Computed values

HISS gives Hf2ZrRuN4 (space group P4mm) a N(E) within ~0.2 eV of E_F of 0.239 states/eV per atom.